Simulation summary

RPBE//r2SCAN+rVV10 gives the etch step (*O)3SiBr + H2O(g) → (*O)3Si(OH) + HBr(g) (H2O replacing Br) on (101)-oriented α-cristobalite SiO<sub>2</sub> with 4.9 single surface silanol groups per square nanometer (supercell cross-section 1.63 nm²) (remark: r2SCAN+rVV10 missed its lab check on barriers; a higher saddle may lie on the way) an activation barrier (from the adsorbed state) of 1.20 eV, a transition-state energy (relative to the separated reactants) of 0.90 eV and a reverse barrier (from the adsorbed products) of 1.20 eV.